First-principles data

L12 ZrRh3 [Pm-3m] was studied in PBE, where its C33 equals 318 GPa, its C44 equals 142 GPa and its C66 equals 142 GPa.

sodium nitrite [Imm2, #44] was studied in revPBE+D3, where its C33 equals 62.7 GPa, its C44 equals 13.4 GPa and its C66 equals 8.6 GPa.